Simulation summary

Formula & Space group & Functional & Result \\
\hline
Pb2VBr6 & R-3 & r2SCAN+U+rVV10 shifted to the HSE06 gap & refractive index at 589 nm (E ⊥ c) 2.26; refractive index along the c axis at 589 nm 2.21 \\
Ga$_2$(SO$_4$)(TeO$_3$)(OH)$_2$ & P2$_1$/m & r2SCAN+rVV10 shifted to the HSE06 gap & 589 nm refractive index for polarization 20° off the c-axis 1.75; principal refractive index at 589 nm (16° from a) 1.84; refractive index along the b axis at 589 nm 1.84 \\
RaGdCl$_5$ & C2/c & r2SCAN+rVV10 shifted to the HSE06 gap & 589 nm refractive index for polarization 43° off the c-axis 1.82; principal refractive index at 589 nm (46° from a) 1.85; refractive index along the b axis at 589 nm 1.85 \\
Li$_2$SrZrCl$_8$ & P-1 & r2SCAN+rVV10 shifted to the HSE06 gap & n(589 nm) at 52° from the b axis 1.75; 589 nm refractive index for polarization 29° off the c-axis 1.79; principal refractive index at 589 nm (34° from a) 1.81 \\
Fr$_2$KAs & P6$_3$/mmc & r2SCAN+rVV10 shifted to the HSE06 gap & refractive index at 589 nm (E ⊥ c) 0.97; refractive index along the c axis at 589 nm 1.56 \\
Ba$_2$YInSe$_5$ & Cmc2$_1$ & r2SCAN+rVV10 shifted to the HSE06 gap & refractive index at 589 nm for light polarized along a 2.75; refractive index along the b axis at 589 nm 2.67; refractive index along the c axis at 589 nm 2.73 \\
MoB$_2$O$_6$ & C2 & r2SCAN shifted to the HSE06 gap & refractive index along the b axis at 589 nm 1.99; 589 nm refractive index for polarization 12° off the c-axis 2.10; principal refractive index at 589 nm (11° from a) 2.12 \\
Rb$_3$CeNp$_2$S$_6$ & C2/m & r2SCAN+rVV10 shifted to the HSE06 gap & n(589 nm, E ⊥ ab) 2.22; refractive index along the b axis at 589 nm 2.44; refractive index at 589 nm for light polarized along a 3.12 \\